Computed values

At the DFT-r2SCAN level, Ir5Cd2SiB2 (space group P4/mbm) shows a calculated density of 15.56 g/cm3, a signed distance to the hull of all other phases (positive above) of 47 meV atom⁻¹, a cohesive energy (E$_{coh}$) of 5.76 eV per atom and an electronic density of states at the Fermi level N(E$_{F}$) of 0.12 per eV per atom.
According to DFT-r2SCAN, trigonal Sc-Zr-Mn-Al compound ScZrMnAl$_{3}$ (space group P$\bar{3}$m1) has a calculated density of 4.27 g/cm3, a signed distance to the hull of all other phases (positive above) of 1 meV atom⁻¹, a cohesive energy (E$_{coh}$) of 4.48 eV per atom and an electronic density of states at the Fermi level N(E$_{F}$) of 0.39 per eV per atom.